Computed values

- monoclinic (P21/c) ZrO2 with Sr on 3.12% of the cation sites, compensating vacancies on 1.56% of the O sites and uncompensated vacancies on 1.56% of the O sites, stress-free, one quasi-random Zr31SrO62 cell: DFT-HSE06 (remark: not checked against measurements) mean static dielectric constant at fixed strain 19.5, orientationally averaged ε∞ 4.64, lowest principal clamped static permittivity ε^S 16.5, ε2^S (static, ε1^S ≤ ε2^S ≤ ε3^S, principal values) 20.3, maximum principal static dielectric constant, strain-clamped 21.7
- Ruddlesden-Popper phase Ba4Zr3O10, (001) film at 0% biaxial strain, space group Cmce, the ideal Ruddlesden-Popper cell's axes a ≤ b, single domain at 0 K and fixed strain: DFT-PBEsol (remark: not checked against measurements; its symmetry isn't settled) mean zero-frequency dielectric permittivity ε(0) 45.7, out-of-plane static dielectric constant 30.3, zero-frequency relative permittivity along a 53.4, static dielectric constant along b 53.4, c-axis static dielectric constant 30.3
- (Bi, Sc) co-substituted perovskite BaTiO3 (2 Bi on Ba sites and 2 Sc on Ti sites per 8 formula units), single SQS supercell, relaxed to zero stress, Cm symmetry, pseudocubic lattice with a ≤ b ≤ c, monodomain at 0 K, strain clamped: DFT-PBEsol (remark: the same calculation in r2SCAN+rVV10 missed its lab check; the cell is polar, so this may be a frozen ferroelectric's response) mean zero-frequency dielectric permittivity ε(0) 55.6, zero-frequency relative permittivity along a 70.1, static dielectric constant along b 70.1, c-axis static dielectric constant 26.5
- SrTiO3/SrZrO3 superlattice (perovskite structure, (001) orientation), 1/3 cation-layer sequence, fully relaxed, Pc symmetry, pseudocubic axes ordered a ≤ b, 0 K single domain, strain frozen: DFT (LDA) (remark: not checked against measurements; the cell is polar, so this may be a frozen ferroelectric's response; omits the quantum motion that keeps real SrTiO3 non-polar) mean zero-frequency dielectric permittivity ε(0) 39.4, total (electronic + ionic) out-of-plane dielectric constant 45.9, zero-frequency relative permittivity along a 36.2, static dielectric constant along b 36.2, c-axis static dielectric constant 45.9